Crystal, Space group, Method, Result, expt.
HgCdS2, P3m1, LDA, polycrystalline shear modulus in the Voigt-Reuss-Hill approximation 16.20 GPa; Hill Young's modulus EH 45.47 GPa; elastic tensor component C11 103.9 GPa; elastic tensor component C12 72.82 GPa; elastic tensor component C13 61.16 GPa; elastic tensor component C33 109.8 GPa, -
Al5B2P7, R3m, PET-OMAD-S (machine-learned potential), polycrystalline shear modulus in the Voigt-Reuss-Hill approximation 48.87 GPa; Hill Young's modulus EH 125.1 GPa; elastic tensor component C11 154.6 GPa; elastic tensor component C12 58.68 GPa; elastic tensor component C13 55.33 GPa; elastic tensor component C33 210.1 GPa, -
cubic ZnTe, -, PET-MAD-S 1.6 (machine-learned potential), polycrystalline shear modulus in the Voigt-Reuss-Hill approximation 24.28 GPa; Hill Young's modulus EH 62.21 GPa; elastic tensor component C11 68.46 GPa; elastic tensor component C12 36.87 GPa; elastic tensor component C44 32.38 GPa; Poisson's ratio (Hill) 0.281, "shear modulus = 23.5 GPa, Young's modulus = 61.1 GPa, C11 = 71.3 GPa (cubic), C12 = 40.8 GPa (zincblende, 298 K), C44 = 31.1 GPa (cubic, single crystal, 298 K), Poisson's ratio = 0.31"
YF3, Pm-3m, PBE, polycrystalline shear modulus in the Voigt-Reuss-Hill approximation 28.77 GPa; Hill Young's modulus EH 76.13 GPa; elastic tensor component C11 190.4 GPa; elastic tensor component C12 12.27 GPa; elastic tensor component C44 10.20 GPa, -
zincblende MgSe, -, PET-MAD-S 1.6 (machine-learned potential), polycrystalline shear modulus in the Voigt-Reuss-Hill approximation 17.41 GPa; Hill Young's modulus EH 46.50 GPa; elastic tensor component C11 60.29 GPa; elastic tensor component C12 40.41 GPa; elastic tensor component C44 25.34 GPa, -
LaOs3Sn2, P6/mmm, PET-OMat-S (machine-learned potential), polycrystalline shear modulus in the Voigt-Reuss-Hill approximation 54.32 GPa; Hill Young's modulus EH 146.2 GPa; elastic tensor component C11 200.0 GPa; elastic tensor component C12 133.8 GPa; elastic tensor component C13 114.1 GPa; elastic tensor component C33 321.6 GPa, -
Li4Pd3AuPb4, C222, SevenNet-0 (machine-learned potential), polycrystalline shear modulus in the Voigt-Reuss-Hill approximation 4.62 GPa; Hill Young's modulus EH 13.38 GPa, -
TiTaAg2, P4/mmm, PET-OMat-S (machine-learned potential), polycrystalline shear modulus in the Voigt-Reuss-Hill approximation 42.02 GPa; Hill Young's modulus EH 113.4 GPa; elastic tensor component C11 170.4 GPa; elastic tensor component C12 97.01 GPa; elastic tensor component C13 104.9 GPa; elastic tensor component C33 171.5 GPa, -
Sb2S3, R-3m, PBE+D3(BJ), polycrystalline shear modulus in the Voigt-Reuss-Hill approximation 25.70 GPa; Hill Young's modulus EH 63.16 GPa; elastic tensor component C11 101.7 GPa; elastic tensor component C12 28.46 GPa; elastic tensor component C13 20.76 GPa, -
LaNbC2, R-3m, PET-OMat-S (machine-learned potential), polycrystalline shear modulus in the Voigt-Reuss-Hill approximation 104.8 GPa; Hill Young's modulus EH 260.9 GPa; elastic tensor component C11 280.1 GPa; elastic tensor component C12 86.10 GPa; elastic tensor component C13 114.3 GPa; elastic tensor component C33 355.9 GPa, -
InGaAlN3, P3m1, PET-MAD-S 1.6 (machine-learned potential), polycrystalline shear modulus in the Voigt-Reuss-Hill approximation 87.46 GPa; Hill Young's modulus EH 225.3 GPa; elastic tensor component C11 315.0 GPa; elastic tensor component C12 110.9 GPa; elastic tensor component C13 90.38 GPa; elastic tensor component C33 385.0 GPa, -
Ce2YLuO6, P3m1, SevenNet-l3i5 (machine-learned potential), polycrystalline shear modulus in the Voigt-Reuss-Hill approximation 33.20 GPa; Hill Young's modulus EH 91.10 GPa; elastic tensor component C11 200.4 GPa; elastic tensor component C12 129.9 GPa; elastic tensor component C13 80.35 GPa; elastic tensor component C33 134.1 GPa, -